First-principles data

crystal, system, theory, remark, initial-state oxygen 1s core-electron binding energy minus its mean value in the film without defects [eV], initial-state O 1s core-level binding energy shift relative to the same atom in the defect-free structure [eV]
amorphous oxide with a metal composition of In:Ga:Zn = 2:1:2, "O atom (bonded to 1 In and 2 Ga; 1.61 Å from the defect) at interstitial H (charge -1; as a hydroxyl; nearest metals Zn at 2.4 Å, Ga at 2.5 Å, Ga at 2.6 Å, In at 2.8 Å and Ga at 2.8 Å)", DFT-r2SCAN, "not checked against measurements; a learned potential made the glass; the structure isn't a minimum in HSE06; it may ionize in a larger cell; metals trap two of the electrons, and in HSE06 such forms are almost never as stable as charge +1; includes a lasting rearrangement of the glass; without the cell's charged background, about 0.2 eV higher per unit of positive charge; with the core hole its sign may differ", -0.22, 0.27